DFT results

Formula; Symmetry; Functional; Shear elastic modulus [GPa]; Young's modulus [GPa]; Poisson's ratio; Density ρ [g cm⁻³]; Bulk modulus B [GPa]; Universal anisotropy index A^U
tetragonal MnCo4Al5; P4/mmm; DFT (r2SCAN); 111; 268; 0.20; 6.02; 150; 0.78